According to HSE06+D3(BJ), monoclinic Br₇IMg₂Ta₂ [Cm] (in the Mg₂V₂IBr₇ lattice) (remark: doubtful) has a computed band gap E_g of 0.4 eV. According to hybrid DFT (HSE06), rhombohedral Ge₃S₆Sb₂ [R3m] has a computed band gap E_g of 0.0 eV. At the hybrid DFT (HSE06) level, tetragonal B₂GaN₂P [I4̄m2] (pressurized to 9 GPa) shows a computed band gap E_g of 1.8 eV. At the vdW-DF-C09 level, tetragonal LaN₂Ti [P4/mmm] shows a computed band gap E_g of 0.0 eV.